{"formula": "aqueous [NbO(NH2OH)(OH)3(H2O)] complex", "case": "distorted octahedral, singlet, ligand bound by 1 O on N, protonated at amine N; ligand, in any protonation state: hydroxylamine", "xc": "B3LYP-D4/C-PCM with no outer waters", "bond length from Nb to the ligand's O on N [Å]": 2.153, "Nb–O bond length for the oxo ligand [angstrom]": 1.745, "shortest bond distance r(Nb–OH) [angstrom]": 1.967, "longest Nb–OH bond length [angstrom]": 2.018, "Nb–O(water) bond distance [angstrom]": 2.514}